DFT results

According to DFT (r2SCAN), neutral antisite phosphorus on the indium sublattice (P_In) (site 2 of 4) in rhombohedral Al3In4P6As (R3m, rhombohedral) (42-atom simulation cell, with respect to the elemental phases) has a formation energy of 2.65 eV.
At the hybrid DFT (HSE06) level, the orthorhombic Al2CuPd6(100) surface (Fmmm, orthorhombic) (6.0 Å thick layer) (remark: doubtful) shows a density of states within about 0.2 eV of the Fermi level of 0.274 states/eV per atom.
At the PET-OMAD-S (machine-learned potential) level, In substituting for Sn in SnHg3S4 (I-42m) (1 in 4) shows a substitution energy of -0.74 eV.
At the DFT-PBEsol level, a (110) slab of ZnIrMg (about 9 Å thick, with aluminum in place of the outermost magnesium) shows a mean distance to the nearest neighbour of 2.566 Å, a height between the outermost atoms of 6.884 Å and a distance from a replaced site to the nearest atom of the rest of the film of 2.557 Å.
According to hybrid DFT (HSE06), hexagonal Al3Co2Ti3 (P-62m, hexagonal) has a density of states within about 0.2 eV of the Fermi level of 0.162 states/eV per atom.
According to HISS, a neutral Ge vacancy (next to 1 C) in SnGe2C (P-6m2) (32-atom cell) (remark: doubtful: the moment doesn't fit the electron count, so bands are partly filled on this k-mesh) has a computed gap between filled and empty levels of 0.000 eV, a net spin moment of the cell of 1.5 μB and a largest spin moment on one atom of 0.629 μB.
At the vdW-DF-cx level, the (101) surface of Ba3Cu2O6 (I4/mmm) (7.7 Å film) shows a work function of 4.27 eV.
At the r2SCAN+rVV10 level, a zinc-on-manganese substitution (Zn_Mn) (next to 6 Al and 6 Mn) in gamma2-Al8Mn5 (1 in every 10 substituted) (remark: doubtful: it includes the strain energy of another functional's geometry) shows a substitution energy of 0.45 eV.
According to r2SCAN+D3(BJ), monoclinic AlGa7N5P3 (Pm, monoclinic) has a computed gap between filled and empty levels of 0.000 eV.
According to hybrid DFT (HSE06), S substituting for P in YPt3P (Pm) (1 in 6) has a density of states within about 0.4 eV of the Fermi level of 0.376 states/eV per atom.
According to hybrid DFT (HSE06), the hexagonal Ti3Zr3SiAs2(10-10) surface (P-62m, hexagonal) (6.0 Å thick layer) has a density of states within about 0.2 eV of the Fermi level of 0.708 states/eV per atom.
According to DFT (r2SCAN), a neutral ruthenium monovacancy (V_Ru) in tetragonal ZnNi6Ru (P4/mmm, tetragonal) (supercell size: 32 atoms) has a density of states within about 0.4 eV of the Fermi level of 0.824 states/eV per atom, a spin polarisation near the Fermi level of -33.01 %, a net spin moment of the cell of 18.65 μB and a largest spin moment on one atom of 1.675 μB.
According to WC, orthorhombic platinum monosilicide has a density of states within about 0.4 eV of the Fermi level of 0.254 states/eV per atom.
According to r2SCAN+rVV10+SOC, a fluorine-on-carbon substitution (F_C) in cubic Al2Ta3C (P4132, cubic) (1 in every 4 substituted) has a substitution energy of 0.48 eV.
According to PBEsol+D3, triclinic Ag4TeSeS6 (P1, triclinic) (remark: doubtful: it includes the strain energy of another functional's geometry) has a formation energy of -0.03 eV/atom.
According to DFT-PBEsol, monoclinic VHfO4 (P2/c, monoclinic) has a bulk modulus of 240 GPa.
At the DFT-PBEsol level, a neutral indium monovacancy (V_In) in a sheet of InSb2Se (supercell size: 36 atoms) (remark: doubtful) shows a work function of 5.25 eV.
At the DFT-PBEsol level, Ag7AuCuSn2 (Cm) shows a formation energy of -0.02 eV/atom.
At the r2SCAN+rVV10 level, a neutral sodium monovacancy (V_Na) (9-fold site) in rhombohedral CdNa4As2 (R-3m, rhombohedral) (supercell size: 28 atoms) (remark: doubtful) shows a net spin moment of the cell of 0.331 μB and a largest spin moment on one atom of 0.040 μB.
According to SCAN, neutral antisite germanium on the tin sublattice (Ge_Sn) (site 1 of 2) in orthorhombic ordered Sn0.75Ge0.25O2 (Immm, orthorhombic) (24-atom simulation cell, with respect to the elemental phases) (remark: doubtful: it includes the strain energy of another functional's geometry) has a formation energy of 0.77 eV.
At the DFT (r2SCAN) level, the trigonal W3V4Ti2(11-20) surface (P-3m1, trigonal) (8.7 Å thick layer) shows a mean distance to the nearest neighbour of 2.558 Å, a distance between the film's outermost nuclei of 6.611 Å and a shortest distance between two atoms of 2.491 Å.
At the DFT-PBEsol level, a neutral gold monovacancy (V_Au) (site 1 of 3) in tetragonal ZnAu4Ba2Ge3 (P-4m2, tetragonal) (30-atom simulation cell, with respect to the elemental phases) shows a formation energy of 0.89 eV.
According to hybrid DFT (HSE06), monoclinic CuLaSTe (P21/c, monoclinic) has a formation energy of -1.53 eV/atom.
According to DFT (r2SCAN), cubic ReTe2 (rhenium ditelluride) (Pa-3, cubic) has a density of states within about 0.4 eV of the Fermi level of 1.058 states/eV per atom.